Simulation summary

Formula & Space group & System & Theory & Remark & VBM depth below vacuum [eV] \\
\hline
triclinic C7H9Cl4Hg2NO(100) surface & P-1 & top layer H2Cl, then CCl, H, C, C, N and Hg2C3H3, from the bulk band edges & r2SCAN+rVV10 & - & 7.23 \\
triclinic SnSO4(011) surface & P-1 & top layer Sn, then 2 O, from the bulk band edges & HSE06 hybrid DFT & - & 5.47 \\
orthorhombic Sn2MgO3(001) surface & Pnma & top layer O, then MgSn, from the bulk band edges & r2SCAN meta-GGA & - & 4.38 \\
orthorhombic Mg7Ba6F26(011) surface & Immm & top layer F, then Mg, from the bulk band edges & HSE06 hybrid DFT & - & 9.39 \\
tetragonal CdAg2SiTe4(112) surface & I-42m & top layer 2 Te, then Te, from the bulk band edges & HSE06 hybrid DFT & - & 5.64 \\
rhombohedral InLaPO(0001) surface & R-3m & top layer O, then La, from the bulk band edges & r2SCAN meta-GGA & - & 3.47 \\
β-Cu2P2O7(110) surface & - & top layer O, then O and Cu, from the bulk band edges & r2SCAN meta-GGA & - & 6.82 \\
CsErSiS4 & P212121 & (011) surface, ending in S (out of 3 S) over half a plane of Er, S, Si, 2 S (out of 3 S) and Cs, from the bulk band edges & r2SCAN+rVV10 & 4f levels left out & 6.04 \\
monoclinic Ca2Sb2S5(10-1) surface & P21/c & top layer Sb2S, then S, from the bulk band edges & HSE06 hybrid DFT & - & 5.69 \\
trigonal Zn7CaO8(11-20) surface & P3m1 & top layer CaZn3O4, then O, from the bulk band edges & r2SCAN meta-GGA & - & 5.10 \\
half-Heusler TbNiSb & F-43m & (110) surface, ending in TbNiSb over TbNiSb, from the bulk band edges & r2SCAN meta-GGA & 4f levels left out & 3.73 \\
SrYCuSe2S & Cmcm & (130) surface, ending in Cu over SrS, from the bulk band edges & HSE06 hybrid DFT & - & 4.76 \\